Computed values

Q: What does GGA-PBEsol give for the plutonium germanide PuGe (Pnma)?
A: The lattice constant a is 8.452 Å, the b-axis length is 3.981 Å, the unit cell dimension c is 5.249 Å, the mass per unit volume is 11.91 g/cm3, the mean NN distance is 2.782 Å and the smallest first-neighbour distance of plutonium is 2.941 Å.